Simulation summary

With HSE06 on r2SCAN+rVV10 geometries, we obtain for Mn in place of Al at the 180° domain wall on (11-20) in wurtzite AlN (the armchair inversion boundary, charge -1, one defect per 107 Å² of wall, wall moving held flat) (remark: not checked against measurements) a barrier to domain-wall motion in the defect-free reference, same wall area of 2.017 eV.

Calculations on Y in place of Hf at the 180° domain wall on (010) in polar orthorhombic (Pca21) HfO2 (with the tetragonal pattern kept and the polar layers in register, at +1% biaxial strain across the polar axis, charge -1, defect at (0, 0, 0) of the non-polar parent's cell, one defect per 53 Å² of wall, wall moving with oxygen staying in its cation tetrahedron) with r2SCAN on r2SCAN+rVV10 geometries (remark: not checked against measurements) yield a barrier to domain-wall motion in the defect-free reference, same wall area of 0.330 eV.

With r2SCAN on r2SCAN+rVV10 geometries, we obtain for the Mn-for-Ti substitution complexed with V_O at a tetragonal BaTiO3 180° DW (wall plane (100)) (a and b fixed to the SrTiO3 lattice, charge state 0, defect pair at (0.5, 0.5, 0.5) and (0.5, 0.5, 0) in the nonpolar parent cell, wall area 65 Å² per pair, wall kept planar during motion) (remark: not checked against measurements) a barrier to domain-wall motion in the defect-free reference, same wall area of 0.337 eV.

Calculations on Al substituting for Zr at the 180° domain wall on (100) in ferroelectric orthorhombic (Pca2_1) ZrO2 (same tetragonal distortion in both domains, no polar-layer offset, q = -1, defect at nonpolar parent coordinates (0, 0, 0), 51 Å² of DW per defect, DW motion without O leaving its cation tetrahedron) with r2SCAN+rVV10 (remark: not checked against measurements; depends on the cell's width) yield a barrier to domain-wall motion in the defect-free reference, same wall area of 0.171 eV.